[r2SCAN on r2SCAN+rVV10 geometries] Ir(111) with a quarter monolayer of O adsorbed at fcc hollows in a (2×2) pattern, intact adsorbed SiMe2Cl2, areal coverage of 0.98 per square nanometer (remark: at best metastable, as a reacted form is lower): Φ (with adsorbate) = 5.10 eV
[r2SCAN on r2SCAN+rVV10 geometries] bare Rh(111) slab, adsorbed product of the step NH2* → NH* + H* (earlier: NH2 is adsorbed alone), areal coverage of 1.01 per square nanometer (remark: the product may have lower forms): Φ (with adsorbate) = 4.86 eV
[r2SCAN on r2SCAN+rVV10 geometries] clean NiSi(010) surface (indexed in Pnma with b as the shortest axis), intact adsorbed ZnEt2, areal coverage of 0.44 per square nanometer (remark: the thin slab distorts; the surface is metastable, as it has a lower form; at best metastable, as a reacted form is lower): Φ (with adsorbate) = 4.50 eV
[r2SCAN on r2SCAN+rVV10 geometries] bare Mo(110) slab, intact adsorbed SiMe3(OH), areal coverage of 0.89 per square nanometer: Φ (with adsorbate) = 3.65 eV
[r2SCAN on r2SCAN+rVV10 geometries] bare Ta(110) slab, reacted AlMe3 (split into C2H5Al (on Ta), H (on Ta) and CH3 (on Ta)), areal coverage of 0.81 per square nanometer (remark: other products may be lower): Φ (with adsorbate) = 4.36 eV
[r2SCAN on r2SCAN+rVV10 geometries] bare cubic TaN(100), distorted, intact adsorbed dicobalt hexacarbonyl tert-butylacetylene, coverage 0.65 per nm² (remark: the thin slab distorts; the surface is metastable, as it has a lower form; a lower magnetic state wasn't used; partly dissociated, with a bond stretched by over 18%): Φ (with adsorbate) = 4.27 eV
[r2SCAN on r2SCAN+rVV10 geometries] bare Co(0001) slab, intact adsorbed OH, areal coverage of 1.19 per square nanometer: Φ (with adsorbate) = 4.46 eV
[r2SCAN on r2SCAN+rVV10 geometries] bare W(110) slab, adsorbed product of the step ZnEt* → Zn* + Et* (earlier: ZnEt2 dissociates at its bond to Et), areal coverage of 0.88 per square nanometer (remark: the product may have lower forms): Φ (with adsorbate) = 3.66 eV
[r2SCAN on r2SCAN+rVV10 geometries] bare Al(111) slab, intact adsorbed SiHCl3, areal coverage of 0.91 per square nanometer (remark: partly dissociated, with a bond stretched by over 18%; at best metastable, as a reacted form is lower): Φ (with adsorbate) = 4.79 eV